When CHNH2 adsorbed on Si/Ti-terminated Ti5Si3(0001) is calculated with rev-vdW-DF2 (remark: the program warned about an electronic state), the q_ads (Bader) is -0.92 e, the adsorption-induced work function change at a coverage of one adsorbate per 1.44 nm² is -0.41 eV and the highest unscaled harmonic adsorbate frequency ω_max is 3442 1/cm.